| Formula | Case | Theory | Remark | Quadrupole coupling C_Q of ¹⁷O [MHz] | Field-gradient asymmetry η |
|---|---|---|---|---|---|
| low-density a-InGaZnO4 model with ρ = 5.53 g·cm⁻³ | O atom (neighbours Ga at 1.82 Å (which has 4 O), Zn at 1.96 Å (4 O), In at 2.05 Å (5 O); 3.49 Å from the defect) at an O vacancy holding one H (charge +1; as H on metal; the missing O was bonded to 1 Ga and 2 Zn; nearest metals Ga at 1.7 Å, Zn at 1.8 Å, Zn at 2.4 Å, Zn at 3.3 Å and Zn at 3.4 Å) | LAK on r2SCAN geometries | such values missed their lab check; a learned potential made the glass; the sign means little, as η is near 1 | 3.54 | 0.87 |